First-principles data

crystal, case, method, remark, quadrupole coupling C_Q of ²H [MHz], field-gradient asymmetry η
low-density amorphous InGaZnO4 (4.75 g/cm³), "H atom (neighbours Ga at 1.56 Å (which has 3 O), Ga at 2.00 Å (4 O); nearest O at 2.25 and 2.50 Å) at interstitial H (charge -1; as H on metal; nearest metals Ga at 1.6 Å, Ga at 2.0 Å, Ga at 2.8 Å, Zn at 3.3 Å and In at 3.4 Å)", DFT-r2SCAN, "such values missed their lab check, which had only other elements; a learned potential made the glass; usually not the lowest form at this charge", 0.092, 0.03